DFT results

Crystal, Case, Theory, Mean P–C distance (defect P to 4 C neighbours) [Å], net integrated spin magnetization [μB]
4H-silicon carbide, "(Ti_Si–P_Si) defect complex, polytype 4H, defect charge +1, local symmetry C1", r2SCAN, 1.812, 0